DFT results

1. InAlSn3N4 (P1, #1): r2SCAN+rVV10 net magnetic moment μ 0.0 μ_B/atom
2. Fe2Ni2Ir (P4/nmm, #129): r2SCAN (remark: the magnetic order is undecided) net magnetic moment μ 1.3 μ_B/atom
3. Cu3O4 (Pnnm): r2SCAN net magnetic moment μ 0.1 μ_B/atom
4. Zn3TeSe2O4 (P21/c, #14): r2SCAN+rVV10 net magnetic moment μ 0.0 μ_B/atom